[r2SCAN] (001)-oriented LaRhSn2 surface (space group Cmcm, #63), 4.6 Å film: mean nearest-neighbor separation = 2.770 angstrom, separation of the film's two opposite outermost atomic planes = 3.216 angstrom, shortest nearest-neighbor distance = 2.621 angstrom
[PET-OMat-S (machine-learned potential)] (10-10)-oriented Al6CoGe2 surface (space group P-62m, #189), 5.7 Å film: specific surface energy = 0.66 J/m^2